Calculated properties

crystal	space group	system	method	result
Mg2Te3O8	C2/c	-	PBE	calculated smallest direct gap 3.424 eV
MoWS2Se2	P3m1	+1% [11-20] uniaxial strain	PET-OMat-S+D3(BJ) (machine-learned potential)	volume 19 Å³/atom
MoTa5N6	P-6m2	-	PET-OMat-S (machine-learned potential)	lowest optical phonon at the zone centre (negative if imaginary) 62.60 cm⁻¹
Au2NaKRb4O2	P4/mmm	(001) biaxial strain, ε = -4.5%	PBEsol+D3	energy relative to the unstrained cell 22.60 meV/atom; mean in-plane stress, positive in tension -3.090 GPa